Calculated properties

- PtBr2 (#14): r2SCAN+rVV10 closest Pt–Br contact distance 2.44 Å
- Pt2W (#139): r2SCAN meta-GGA plasma energy ħω_p 6.79 eV, √⟨v_F²⟩ 6.67 ×10⁵ m/s, product of resistivity and mean free path 7.81 ×10⁻¹⁶ Ω m², lowest plasma frequency ωp 4.74 eV, largest principal plasma frequency 7.61 eV, electrical resistivity times electron mean free path (ρ·λ) for transport along the best axis 6.30 ×10⁻¹⁶ Ω m²
- CdCrO3 (P-1): r2SCAN+U shifted to the HSE06 gap refractive index n at 62° from [010] (λ = 589 nm) 2.54, refractive index n at 41° from [010] (λ = 589 nm) 2.80, index of refraction at 589 nm along a principal axis tilted 10° from a 3.40
- Gd2CuGa3 (P3m1): r2SCAN meta-GGA Ga 4s orbital occupancy per atom 1.1, centroid of the occupied Ga 4s PDOS (EF = 0) -6.73 eV, Ga 4p orbital occupancy per atom 2.3, centroid of the occupied Ga 4p PDOS (EF = 0) -2.57 eV
- Rh5NbHf2 (#55): r2SCAN meta-GGA Hf-site Vzz -3.35 ×10²¹ V/m², ηQ(Hf) 0.40, abs(CQ) for Hf 273 MHz, frequency of the uppermost Hf NQR line 57.6 MHz, Nb-site Vzz 5.31 ×10²¹ V/m², ηQ(Nb) 0.60
- NbGaMg2N4 (#31): r2SCAN meta-GGA m*_DOS (electrons) 1.9 m0, effective conduction band density of states (300 K) 6.8e+19 cm⁻³, splitting between the lowest and second-lowest conduction bands 0.42 eV, hole eff. mass 2.2 m0, density of states effective mass of holes 3.3 m0, effective density of states at the valence band edge at 300 K 1.5e+20 cm⁻³
- PrBiCu2O2S2 (P4mm): HSE06 hybrid DFT (remark: 4f levels left out) computed min. direct gap 1.56 eV
- Pd2AsTe (P-6m2): r2SCAN meta-GGA density of states at the Fermi level 0.51 per eV per atom
- Al5CoCr (#123): r2SCAN meta-GGA product of resistivity and electron mean free path along the least favourable axis 18.6 ×10⁻¹⁶ Ω m², transport spin polarization 24 %
- MoVTaO6 (#163): r2SCAN+U μ_0M_s 0.47 T, spin polarization at the Fermi level 100 %
- AgRb3Cs2Cl6 (#12): r2SCAN+rVV10 closest Ag–Cl contact distance 2.52 Å, closest Rb–Cl contact distance 3.15 Å, closest Cs–Cl contact distance 3.36 Å
- Pd(NH3)4Cl2·4NH3 (P21/c): r2SCAN + SOC spin splitting of the valence band 0.00 meV, linear spin-splitting coefficient for holes 0.00 eV Å, CB spin splitting 0.00 meV, spin-splitting parameter α of the conduction band 0.00 eV Å
- Cs2CeUSe6 (Fm-3m): r2SCAN+rVV10 shifted to the HSE06 gap static index of refraction (electronic only) 3.59, optical permittivity ε_opt 12.9, real refractive index (589 nm) 2.36, photon energy at which the direct absorption coefficient reaches 1 μm⁻¹ 0.83 eV, computed optical absorption onset relative to Eg 0.03 eV, photon energy at which the direct absorption coefficient reaches 10 μm⁻¹ 0.87 eV
- SrCa2Mg2 (P4/mbm): r2SCAN meta-GGA bulk modulus B0 22 GPa
- Ti3ZnN2 (#194): r2SCAN meta-GGA Zn 3d orbital occupancy per atom 9.9, centroid of the occupied Zn 3d PDOS (EF = 0) -6.98 eV, Ti 3d orbital occupancy per atom 2.7, centroid of the occupied Ti 3d PDOS (EF = 0) -2.94 eV, N 2p orbital occupancy per atom 4.2, centroid of the occupied N 2p PDOS (EF = 0) -5.70 eV
- 2H-NbTe2 (#194): r2SCAN+rVV10 plasma energy ħω_p 1.52 eV, √⟨v_F²⟩ 2.26 ×10⁵ m/s, product of resistivity and mean free path 50.9 ×10⁻¹⁶ Ω m², lowest plasma frequency ωp 0.40 eV, largest principal plasma frequency 1.84 eV, electrical resistivity times electron mean free path (ρ·λ) for transport along the best axis 35.0 ×10⁻¹⁶ Ω m²